DFT results

Calculations on V_O+Cl near the SiO$_2$/Si$_{0.75}$Ge$_{0.25}$(001) interface, with the Si$_{0.75}$Ge$_{0.25}$ strained to Si (0.3 Å from interface 1 on the Si$_{0.75}$Ge$_{0.25}$ side) with DFT-r2SCAN (remark: one site in one model; one charge is only metastable; the same calculation in HSE06 missed its lab check) yield an E$_t$ − E$_v$ (+1/0), Si$_{0.75}$Ge$_{0.25}$ of 0.61 eV.